DFT (LDA) gives tetragonal NbTiO₄ in P4̄2₁m, no. 113 an average DOS within approximately ±0.4 eV of the Fermi level of 0.509 states/eV per atom.
DFT-PBE predicts that a substitutional Bi impurity at the Cd site in tetragonal CdMgTe₂ in P4/mmm, no. 123 (1 of 8 replaced) has an average DOS within approximately ±0.4 eV of the Fermi level of 0.118 states/eV per atom.
DFT-PBEsol gives LaEuVPO8 in I-4m2 an average DOS within approximately ±0.4 eV of the Fermi level of 0.734 states/eV per atom, a spin polarization ratio near the Fermi energy of 90.49 %, a maximum local spin moment of 6.026 μ_B and an E_mix (ref. LaEuV₂O₈ and LaEuP₂O₈, both I4̄m2) of 11.71 meV per atom.
DFT-r2SCAN predicts that a substitutional Sn impurity at the Ni site in orthorhombic CuNiO₄ in Imma, no. 74 (1 of 4 replaced) (remark: doubtful: a missing or small moment may come from starting with too little spin, or none) has an average DOS within approximately ±0.4 eV of the Fermi level of 0.537 states/eV per atom.
TPSS predicts that monoclinic Nb₂Zr₄HfN₇ in C2/m, no. 12 has an average DOS within approximately ±0.4 eV of the Fermi level of 0.334 states/eV per atom.
DFT-PBE gives δ-Pd2Al3 in P-3m1 an average DOS within approximately ±0.4 eV of the Fermi level of 0.250 states/eV per atom.
DFT-PBEsol gives a neutral Li vacancy (next to 4 Fe and 5 P) in Li4MoFe3P4 in Amm2 (24-atom cell) an average DOS within approximately ±0.4 eV of the Fermi level of 0.569 states/eV per atom, a spin polarization ratio near the Fermi energy of -33.63 %, a total spin moment per cell of 6.264 μ_B and a maximum local spin moment of 1.444 μ_B.
DFT-PBEsol predicts that a substitutional Ca impurity at the Sr site in alpha-ThSi2-type SrSi₂ (1 of 10 replaced) has an average DOS within approximately ±0.4 eV of the Fermi level of 0.290 states/eV per atom.
DFT (LDA) predicts that tetragonal SrSbP in P4/nmm, no. 129 (remark: doubtful) has an average DOS within approximately ±0.4 eV of the Fermi level of 0.237 states/eV per atom.
DFT-r2SCAN gives a neutral H interstitial in trigonal Zn₂SrSb₂ in P3̄m1, no. 164 (simulation box of 30 atoms) an average DOS within approximately ±0.4 eV of the Fermi level of 0.096 states/eV per atom.
DFT-r2SCAN predicts that a neutral Rh vacancy in Rh2Bi in Fm-3m (24-atom cell) has an average DOS within approximately ±0.4 eV of the Fermi level of 0.488 states/eV per atom.
r2SCAN+D3(BJ) gives trigonal Ga₆N₃P₂As in P3m1, no. 156 an average DOS within approximately ±0.4 eV of the Fermi level of 0.053 states/eV per atom.